First-principles data

At the r2SCAN+rVV10 level, OH adsorbed on bare α-quartz SiO2(0001), closed by siloxane bridges (coverage 0.70 per nm², intact) (remark: a bond of the surface opens) shows a deformation energy of the surface of 6.02 eV, an E(adsorbate in adsorbed geometry) − E(relaxed free adsorbate) of 0.01 eV, an interaction energy of the strained adsorbate and surface in the distortion/interaction analysis of -7.03 eV, a non-local van der Waals contribution to the adsorption energy of -0.02 eV, an adsorption-induced change in zero-point energy of 0.15 eV and a highest harmonic wavenumber of the adsorbate of 3887 cm-1.
At the r2SCAN+rVV10 level, Pt_3 on clean ZrN(100) (lowest-energy geometry found, no chemical reaction with the support) (remark: this method missed its lab check; the program warned about an electronic state) shows an energy cost of splitting off one atom as an isolated adatom of 0.70 eV.